r2SCAN ΔSCF on r2SCAN+rVV10 geometries predicts that a Zn atom (in C2H5Zn; bonded to C, and to 3 Ta of the surface) of reacted ZnEt2 (split into C2H5Zn (on Ta) and C2H5 (on Ta)) on uncovered (110) face of tantalum (coverage 0.81 per nm²) (remark: not checked against measurements; other products may be lower) has a work-function-corrected Zn 2p3/2 core-level shift relative to Zn bonded to 2 C in gaseous ZnEt2 (adsorbate-free surface Φ added) of -2.44 eV, an initial-state part of the Zn 2p3/2 shift (relative to Zn bonded to 2 C in gaseous ZnEt2, after adding the adsorbate-free surface's work function) of 0.89 eV and a final-state (screening) part of the Zn 2p3/2 shift (relative to Zn bonded to 2 C in gaseous ZnEt2, after adding the adsorbate-free surface's work function) of -3.33 eV. r2SCAN+rVV10 predicts that a free-standing (100) film of 8 cation layers cut from polar orthorhombic (Pmn21) HfO2 (indexed on a 3.4 × 5.1 × 3.8 Å cell, with 3 H2O taken up on each face per 39 Å² cell) (remark: not checked against measurements; sensitive to the arrangement of H; the k-mesh can miss a band edge) has a mean ionization potential (IP) of the top and bottom surfaces of 6.08 eV, an EA (average of both surfaces) of 1.57 eV and a calculated energy band gap (counting any surface states) of 4.51 eV. RPBE//r2SCAN+rVV10 gives the etch step (*O)2SiCl2 + HCl(g) + H2O(g) → (*O)SiCl3 + *OH + H2O(g) (HCl breaking the Si-O back bond, with H2O as the proton's relay; once the site has reacted with 1 HCl) on α-cristobalite SiO2(101) with a surface chlorine density of 4.9 nm⁻² (1.63 nm² cell) (remark: r2SCAN+rVV10 missed its lab check on barriers) an activation energy from the adsorbed state of 2.15 eV, a TS energy relative to isolated reactants of 2.19 eV, a reverse barrier height measured from the adsorbed product state of 0.93 eV and an overall energy barrier (largest increase from any state to a subsequent one, including desorption) of 2.19 eV. LAK on r2SCAN geometries gives an H atom (neighbours In at 1.85 Å (which has 4 O), In at 2.09 Å (5 O); nearest O at 2.69 and 2.76 Å) at interstitial H (charge -1; as H on metal; nearest metals In at 1.8 Å, In at 2.1 Å, Zn at 3.0 Å, In at 3.1 Å and In at 3.4 Å) in amorphous indium gallium zinc oxide with an atomic ratio of In:Ga:Zn = 4:1:1 (remark: such values missed their lab check, which had only other elements; a learned potential made the glass; usually not the lowest form at this charge) a ²H quadrupole coupling constant C_Q of 0.051 MHz and an electric-field-gradient (EFG) asymmetry η of 0.28. r2SCAN+rVV10//rev-vdW-DF2 gives the reaction CHCHCHCHCCH* → CHCHCHCH* + CHC* on Hf/N-terminated HfN(100) (remark: not checked against measurements) a ΔrE for separately adsorbed species of 0.41 eV. r2SCAN on HSE06 geometries gives the aluminum–calcium complex (Al_Ga–Ca_Ga) in wurtzite gallium nitride (P6_3mc) (charge +1, spin 1, about C1 symmetry, nucleus: N with 3 Ga at 1.96 to 1.98 Å and 1 Ca at 2.27 Å, with the most spin) a ¹⁴N NQCC of 2.34 MHz and a net unpaired spin inside the atomic Voronoi polyhedron of 0.584 electrons. r2SCAN predicts that the germanium–silicon complex (Ge_Y–Si_Y) in cubic yttria (Ia-3) (charge 0, on the Y site with 6 O at 2.25 to 2.33 Å and the Y site with 6 O at 2.28 Å) (remark: such values missed their lab check, which had only other elements) has an initial-state Y 3d core-level binding energy shift relative to the pristine crystal for an atom 2.8 Å from the defect center of 0.13 eV, an initial-state Y 3d core-level binding energy shift relative to the pristine crystal for an atom 3.5 Å from the defect center of 0.43 eV, an initial-state Y 3d core-level binding energy shift relative to the pristine crystal for an atom 4.7 Å from the defect center of -0.04 eV, an initial-state Y 3d core-level binding energy shift relative to the pristine crystal for an atom 4.9 Å from the defect center of -0.08 eV, an initial-state Y 3d core-level binding energy shift relative to the pristine crystal for an atom 5.1 Å from the defect center of 0.48 eV and an initial-state Y 3d core-level binding energy shift relative to the pristine crystal for an atom 5.4 Å from the defect center of -0.02 eV. PBEsol on r2SCAN geometries predicts that Na migration by the vacancy mechanism in PtAl2 (Fm-3m) (on Al's site, paired with a vacancy of Al) (remark: not checked against measurements; activation energies built on it missed their lab check) has a migration barrier in all three dimensions of 0.92 eV and an E_saddle,max (solute hops) − E_min (solute–vacancy pair) of 0.92 eV. r2SCAN+rVV10 gives the reaction Zr(acac)4* → Zr vacancy + Zr(acac)4(g) at a top Zr atom (originally bonded to 6 F; already out on the surface, 6.4 Å from its lattice site) on m-ZrO2(-111) fluorinated to 18.0 F per nm² (in a rebuilt form of the surface, 1.33 nm² cell) (remark: not checked against measurements; a state may be metastable; crowded by its periodic images; the surface has many rebuilt forms, and lower ones may exist; the surface is metastable, as it has a lower form) an energy to desorb the etch product of 3.61 eV. HSE06 predicts that the antimony–silicon complex (Sb_Si–Si_i) in diamond cubic silicon (net spin 0 μB at charge +1 and 1 μB at charge 0, in a metastable form at charge +1) (remark: it has rearranged away from the named sites; such values missed their lab check) has a relaxation energy in charge state +1, from the equilibrium geometry of charge state 0 of 0.04 eV, a S (q = +1, from the q = 0 geometry) of 2.7, an effective harmonic phonon energy of the q = +1 potential energy curve in the +1/0 configuration coordinate diagram of 14 meV, a relaxation energy in charge state 0, from the equilibrium geometry of charge state +1 of 0.04 eV, a S (q = 0, from the q = +1 geometry) of 2.8 and an effective harmonic phonon energy of the q = 0 potential energy curve in the +1/0 configuration coordinate diagram of 14 meV. HSE06 at r2SCAN's lattice gives N on P's site next to interstitial H in zinc-blende GaP (F-43m) (charge +1, C3v symmetry) a N-H bond distance at the defect in the 64-site cell with one k-point of 1.021 Å. LAK on r2SCAN geometries predicts that an O atom (bonded to 1 In and 3 Zn; 3.42 Å from the defect) at interstitial H (charge -1; as a hydroxyl; nearest metals Zn at 2.5 Å, Zn at 2.5 Å, Zn at 2.5 Å, Zn at 2.8 Å and Ga at 3.2 Å) in amorphous indium gallium zinc oxide with an atomic ratio of In:Ga:Zn = 1:1:4 (remark: such values missed their lab check; a learned potential made the glass; it may ionize in a larger cell; metals trap two of the electrons, and in HSE06 such forms are almost never as stable as charge +1) has an oxygen-17 quadrupolar coupling C_Q of -2.02 MHz. DD-RSH-CAM predicts that a bismuth atom occupying a selenium lattice site (Bi_Se) in monoclinic arsenic selenide (C2/m) (on the 4i site with 3 As neighbours at a mean 2.58 Å) (remark: spin-orbit coupling matters here, and is left out; a charge may not be stable; this method missed its lab check) has a transition level ε(3+/+) measured from the VBM of 0.13 eV and a transition level ε(3+/+) measured down from the CBM of 0.81 eV. LC-ωPBE-D3(BJ)/SMD//B3LYP-D4 predicts that Sn–O scission in SnO2 by NH2OH(aq) (attacking atom: O, cluster model: Sn(OH)3-OSn(OH)3) (3 further explicit waters, etchant at 1 mol/L, a path on which the metal first binds the new group) (remark: this method missed its lab check; the metal has fewer neighbors than in many solids, so may react far more easily than its film; the metal may hold too few waters; ωB97M-V's barriers on metals are below measured ones; forms with a further bridge, which can be much lower, were left out) has a ΔG‡ at 25 °C (maximum rise in G from the reactants or any prior minimum) of 38.5 kJ/mol and a log10(k_Eyring/s⁻¹) per bond at 25 °C with 1 mol/L etchant of 6.1. r2SCAN+rVV10 gives the reaction Si-O + H2 → Si-H + H-O of one molecule with one Si-O bond in a-SiO_x with x = 1.75 (simulation cell: Si40O70) (at one 1.63 Å bond picked for a low product, with the attacked Si bonded to 4 O, and the leaving O to 2 Si at an angle of 139° to the bond, in the product) (remark: the glass is a bond-switching model) a distance between the attacked Si and the leaving O of 3.27 Å, a Si(attacked)–H(attacking, from the molecule) distance of 1.45 Å, a distance of the transferred hydrogen from the incoming molecule's attacking hydrogen of 2.87 Å and a distance d(O–H) between the leaving and transferred atoms of 0.97 Å. r2SCAN+rVV10 on r2SCAN geometries gives the recoil ejection of W from the surface of clean W(110) + 7.1 H/nm² (kick along the outward normal to the W atom, which has 10 W-W and 3 W-H bonds to the surface and lies 1.07 Å below the highest atom, 0.85 nm² cell at 0 K) (remark: the same calculation in r2SCAN missed its lab check on differences between elements' cohesive energies; the free atom's calculated spin isn't the real one's) a vertical dissociation energy for removing a neutral tungsten atom at fixed geometry of 10.59 eV.